cubic TaN(100)/NaCl-type ErAs(100) interface | r2SCAN+rVV10 | work of separation: 1.17 J/m² | shortest distance across: 2.48 Å | contact potential: -0.90 eV
Li(110) on W2C(111) (ζ-Fe2N structure) | r2SCAN+rVV10 | work of separation: 2.53 J/m² | work of adhesion (at most twice the metal's surface energy): 1.10 J/m² | contact angle: 0 degrees | spacing: 1.45 Å